Computed values

According to DFT (PBE), In1 Ni1 Zn1 Zr2 (space group Cmmm) (P = 2.5 GPa) has a calculated E_g of 0.00 eV.
According to DFT (PBE), Cu5 Zn1 (space group P-3m1) ((11-20) biaxial strain, ε = -1.2%) has a calculated E_g of 0.00 eV.
According to HSE06@PBE, Al2 Ga1 In1 Sb4 (space group Pmm2) (P = 2 GPa) has a calculated E_g of 1.16 eV.
According to PBE+D3, Al2 Ge3 N8 Zn3 (space group Cmm2) has a calculated E_g of 0.00 eV.